DFT results

| Compound | System | Functional | QTAIM charge of a single Hf atom 3.6 Å away from the defect centre [e] | QTAIM charge of a single O atom 3.6 Å away from the defect centre [e] |
|---|---|---|---|---|
| baddeleyite-type HfO$_2$ | Sc at the Hf position (ScHf), charge state -1 | r2SCAN | 2.64 | -1.29 |